| Formula | Case | Functional | Remark | Result |
|---|---|---|---|---|
| NH2NH(ad) on an Ir(111) slab preloaded with 1.9 C5H4Et groups per nm² | slab cell with a surface area of 1.61 nm² | RPBE//rev-vdW-DF2 | the same calculation in rev-vdW-DF2 missed its lab check on clean surfaces | formation energy (against NH3(g) and H2(g)) 1.86 eV |
| RuO(EtCp) adsorbed on Ru(10-15) precovered with 11.8 O per nm² | 1.35 nm² cell | optB88-vdW//rev-vdW-DF2 | the same calculation in rev-vdW-DF2 missed its lab check on clean surfaces; the layer rearranges into a higher form than its reference, and a lower one may exist; the search may have missed a lower arrangement of the layer | formation energy (against Ru(s), CH4(g), H2O(g) and H2(g)) 7.04 eV |
| CH2C(C)CH2 adspecies on the Al termination of NiAl(100) | - | optB88-vdW//rev-vdW-DF2 | the same calculation in rev-vdW-DF2 missed its lab check | formation energy (against CH4(g) and H2(g)) 2.91 eV |